Calculated properties

* TiNiAs [No. 62]: DFT-PBEsol formation enthalpy -0.8 eV/atom
* Ta4AlGe [No. 124]: DFT-PBE formation enthalpy -0.2 eV/atom
* NdYOs3Si3 [No. 129]: DFT (r2SCAN) formation enthalpy -0.7 eV/atom
* Na2HgSn [No. 194]: DFT (r2SCAN) formation enthalpy -0.3 eV/atom
* SrSi2O5 [No. 15], nonmagnetic calculation: DFT-PBE formation enthalpy -2.8 eV/atom
* La2Te2S [No. 72]: DFT-PBE formation enthalpy -1.8 eV/atom
* TlMgPS4 [No. 12]: r2SCAN+rVV10 formation enthalpy -0.8 eV/atom
* Hf2Sn3Ta2O12 [R3m]: r2SCAN+rVV10 formation enthalpy -2.7 eV/atom
* Al2IrO6 [No. 136]: DFT (r2SCAN) formation enthalpy -2.1 eV/atom
* AgBaSmTe3 [Cmcm], no spin: DFT-PBE formation enthalpy -1.3 eV/atom
* LaYPt2In [P42/mnm]: DFT (r2SCAN) formation enthalpy -1.2 eV/atom
* half-Heusler HfPtPb [No. 216]: r2SCAN+rVV10 formation enthalpy -0.8 eV/atom
* CsMnTe2 [I-4m2]: hybrid DFT (HSE06) formation enthalpy -0.7 eV/atom
* perovskite lanthanum tungsten nitride: DFT (r2SCAN) formation enthalpy -1.2 eV/atom
* Pb2CuO2Cl2 [No. 139]: r2SCAN+rVV10 formation enthalpy -1.2 eV/atom
* Li11Sr2N5 [No. 65]: DFT (r2SCAN) formation enthalpy -0.5 eV/atom
* KNbV2O8 [R-3m]: r2SCAN+rVV10 formation enthalpy -2.6 eV/atom
* AlO(OH) [Pmn21]: DFT (r2SCAN) formation enthalpy -2.5 eV/atom [experimental value: AlO(OH) (boehmite, Cmcm): formation enthalpy = -1000 kJ/mol (298 K)]
* YAlF6 [No. 148]: r2SCAN0 formation enthalpy -4.3 eV/atom
* V3Sb2 [No. 12]: DFT (r2SCAN) formation enthalpy -0.2 eV/atom
* CuICl [No. 8]: r2SCAN+rVV10 formation enthalpy -0.5 eV/atom
* BaPt2Cd4 [No. 136]: DFT-PBE formation enthalpy -0.5 eV/atom
* Tl2WO4 [I4/mmm]: hybrid DFT (HSE06) formation enthalpy -1.5 eV/atom [experimental value: Tl2WO4 (phase not stated): formation enthalpy = -1159 kJ/mol (298 K)]
* V3Tc4B3 [P63mc]: DFT (r2SCAN) formation enthalpy -0.5 eV/atom
* FeGaReO6 [P-421m]: r2SCAN+rVV10 formation enthalpy -1.8 eV/atom
* Sr3FeO4Cl [No. 129]: DFT (r2SCAN) formation enthalpy -2.7 eV/atom
* Sr2SiS4 [No. 227]: r2SCAN+rVV10 formation enthalpy -1.6 eV/atom
* ferric chloride [No. 190]: r2SCAN+rVV10 formation enthalpy -1.1 eV/atom [experimental value: FeCl3 (trigonal, R-3): formation enthalpy = -397 kJ/mol]
* Rb3WO3F3 [No. 146]: r2SCAN+rVV10 formation enthalpy -2.8 eV/atom
* KCuNpS3 [No. 63]: DFT (r2SCAN) formation enthalpy -1.5 eV/atom
* TlGa2F7 [No. 139]: DFT (r2SCAN) formation enthalpy -2.5 eV/atom
* La3HgN [No. 221]: DFT-PBE formation enthalpy -0.8 eV/atom